| crystal | space group | system | functional | electronic DOS in a window of about ±0.4 eV centered on the Fermi energy [states/eV per atom] | spin polarisation near the Fermi level [%] | M_tot per cell [μ_B] | largest local spin magnetic moment μ_spin [μ_B] |
|---|---|---|---|---|---|---|---|
| Fe5Pt4Ni7 | Pmmm | Zn replacing Ni (Zn_Ni) (site 1 of 5), dopant: Zn, 14.3% | vdW-DF2 | 0.832 | -54.20 | 19.27 | 2.894 |